Calculated properties

BaSr3Te4 (Cmmm) was studied in DFT-PBEsol (remark: doubtful), where its conduction-band effective mass equals 0.34 m_0.